| formula | space group | method | result |
|---|---|---|---|
| Rb5Li5CdMn4Se10 | Cm | r2SCAN+rVV10 | energy gain ΔE of the spin-spiral (SS) state vs. the lowest collinear state 10.6 meV per magnetic atom; spin rotation per unit length along the spiral propagation direction 289 ° per nm; real-space periodicity of the spiral magnetic order 12 Å; angle away from parallel or antiparallel alignment for the spiral's nearest rotating spins 61 degrees |
| Ti5FeSb6 | P-3m1 | r2SCAN meta-GGA | energy gain ΔE of the spin-spiral (SS) state vs. the lowest collinear state 0.0 meV per magnetic atom; spin rotation per unit length along the spiral propagation direction 0 ° per nm; angle away from parallel or antiparallel alignment for the spiral's nearest rotating spins 0.00 degrees |
| orthorhombic lutetium manganite | - | r2SCAN meta-GGA | energy gain ΔE of the spin-spiral (SS) state vs. the lowest collinear state 0.3 meV per magnetic atom |
| Pd2MnGa | I4/mmm | r2SCAN meta-GGA | energy gain ΔE of the spin-spiral (SS) state vs. the lowest collinear state 4.8 meV per magnetic atom; spin rotation per unit length along the spiral propagation direction 205 ° per nm; real-space periodicity of the spiral magnetic order 18 Å; angle away from parallel or antiparallel alignment for the spiral's nearest rotating spins 73 degrees |
| MnNiAs | Pnma | r2SCAN meta-GGA | energy gain ΔE of the spin-spiral (SS) state vs. the lowest collinear state 0.0 meV per magnetic atom; spin rotation per unit length along the spiral propagation direction 0 ° per nm; angle away from parallel or antiparallel alignment for the spiral's nearest rotating spins 0.00 degrees |
| Fe4Ir3Ga | P-6m2 | r2SCAN meta-GGA | energy gain ΔE of the spin-spiral (SS) state vs. the lowest collinear state 0.0 meV per magnetic atom; spin rotation per unit length along the spiral propagation direction 0 ° per nm; angle away from parallel or antiparallel alignment for the spiral's nearest rotating spins 0.00 degrees; fractional lowering of the spin-twist energy by competing exchange 25 % |
| CaFe2(CO3)4 | P-1 | r2SCAN+U | energy gain ΔE of the spin-spiral (SS) state vs. the lowest collinear state 0.7 meV per magnetic atom; spin rotation per unit length along the spiral propagation direction 223 ° per nm; real-space periodicity of the spiral magnetic order 16 Å; angle away from parallel or antiparallel alignment for the spiral's nearest rotating spins 74 degrees |
| ferroferric oxide (Fe3O4) | Imma | r2SCAN+U | energy gain ΔE of the spin-spiral (SS) state vs. the lowest collinear state 0.0 meV per magnetic atom; fractional lowering of the spin-twist energy by competing exchange 10 %; angle away from parallel or antiparallel alignment for the spiral's nearest rotating spins 0.00 degrees; spin rotation per unit length along the spiral propagation direction 0 ° per nm |
| β-manganese dioxide | - | r2SCAN meta-GGA | energy gain ΔE of the spin-spiral (SS) state vs. the lowest collinear state 2.7 meV per magnetic atom; spin rotation per unit length along the spiral propagation direction 318 ° per nm; real-space periodicity of the spiral magnetic order 11 Å; angle away from parallel or antiparallel alignment for the spiral's nearest rotating spins 89 degrees |
| Ba6Hf3TaMoTcO18 | Pm | r2SCAN meta-GGA | energy gain ΔE of the spin-spiral (SS) state vs. the lowest collinear state 4.0 meV per magnetic atom; spin rotation per unit length along the spiral propagation direction 171 ° per nm; real-space periodicity of the spiral magnetic order 21 Å; angle away from parallel or antiparallel alignment for the spiral's nearest rotating spins 80 degrees |
| MnMoBO4 | Pnma | r2SCAN+U | energy gain ΔE of the spin-spiral (SS) state vs. the lowest collinear state 0.2 meV per magnetic atom |
| CoHfO3 | Pnma | r2SCAN+U | energy gain ΔE of the spin-spiral (SS) state vs. the lowest collinear state 1.5 meV per magnetic atom; spin rotation per unit length along the spiral propagation direction 420 ° per nm; real-space periodicity of the spiral magnetic order 9 Å; angle away from parallel or antiparallel alignment for the spiral's nearest rotating spins 70 degrees |